Calculated properties

Compound  Case  Functional  Remark  Result
W-on-Ga substitutional defect near the amorphous Al2O3/amorphous InGa3Zn2O8 heterointerface  at a depth of 6.3 Å in amorphous InGa3Zn2O8 from interface 1  HISS  one site in one model; includes a wider rearrangement of the stack; the same calculation in HSE06 missed its lab check  trap energy ET − EV for the +3/+2 transition, with respect to the a-InGa3Zn2O8 valence band 2.68 eV
Ga vacancy decorated with 2 H near the a-HfO2/a-InGa3Zn2O8 heterointerface  at a depth of 3.0 Å in amorphous InGa3Zn2O8 from interface 1  HSE  one site in one model; a metastable level; the glass itself may hold the carrier; the passivant doesn't stay bonded at the defect; includes a wider rearrangement of the stack; an unsure charge correction; this method missed its lab check  trap energy ET − EV for the +2/+1 transition, with respect to the a-InGa3Zn2O8 valence band 2.21 eV; trap energy ET − EV for the +1/0 transition, with respect to the a-InGa3Zn2O8 valence band 2.37 eV